GGA-PBEsol run on Co₅Ge₃ (Cmmm), neutral Ge-on-Co antisite (Ge_Co) (next to 7 Co and 6 Ge), 32-atom supercell finished: density of states within about 0.4 eV of the Fermi level = 0.769 states/eV per atom, spin polarisation near the Fermi level = -0.93 %, largest spin moment on one atom = 0.080 μB
PBEsol+U+SOC run on NiC₄N₂H₈O₄ (C2/m) finished: largest spin moment on one atom = 1.778 μB, largest orbital moment on one atom, in size = 0.166 μB
r2SCAN+rVV10 run on ZnSnO₂ (Pm) finished: volume = 14 Å³ per atom
DFT-LDA run on VW5N6 (P-6m2) finished: density of states within about 0.4 eV of the Fermi level = 0.487 states/eV per atom
r2SCAN+D3(BJ)-ATM run on InIr₂Zr(100) surface (I4/mmm), film 4.3 angstroms in thickness (remark: doubtful) finished: density of states within about 0.2 eV of the Fermi level = 0.648 states/eV per atom
r²SCAN run on tetragonal antiperovskite Cr₃NAs(100) surface, film 7.9 angstroms in thickness (remark: doubtful: the cells may be in different spin or electronic states, so their differences needn't come from the stated change) finished: density of states within about 0.2 eV of the Fermi level = 0.386 states/eV per atom, spin polarisation near the Fermi level = 46.65 %, largest spin moment on one atom = 2.744 μB
r²SCAN run on V₂MnBaLi₂O₈ (P3̄), neutral vacancy on the Li sublattice (v_Li), 42-atom supercell finished: mean outward shift of the defect site's first shell of neighbours = 0.185 Å, largest shift of a host atom = 0.222 Å
r²SCAN run on AgLi₂AsS₄(100) surface (I4̄2m), film 13.9 angstroms in thickness finished: electron affinity = 4.7 eV
vdW-DF2 run on InNiCoSb(001) surface (P2₁), film 15.3 angstroms in thickness finished: density of states within about 0.2 eV of the Fermi level = 0.651 states/eV per atom
GGA-PBEsol run on Ir₂LaMgGe₂ (P3̄m1) finished: volume = 19 Å³ per atom
GGA-PBEsol run on β-CuCNS (R3m), Hf at the Cu position (Hf_Cu), 1 in every 8 substituted finished: net spin moment of the cell = 3.001 μB
r2SCAN+rVV10 run on L12 Cu₃Au (Pm3̄m), Co at the Au position (Co_Au), 1 in every 8 substituted (remark: doubtful: it includes the strain energy of another functional's geometry) finished: substitution energy = 0.7 eV